an O vacancy near the interface of amorphous Y2O3 on amorphous SiO2, 1.3 Å into the amorphous SiO2 from interface 1, at a site bonded to 2 Si + 1 Y | hybrid DFT (HSE06) (remark: one site in one model; a metastable level; includes a wider rearrangement of the stack; not converged with the cell's size; this method missed its lab check; includes rebonding) | optical (vertical) transition level ε_opt(+1→0) with respect to the valence band maximum of amorphous Y2O3 4.53 eV | E(q = 0, geometry of q = +1) − E(q = 0, relaxed geometry) 2.74 eV | offset ΔQ of the potential energy minima in the configuration coordinate diagram, +1/0 18.3 amu^½ Å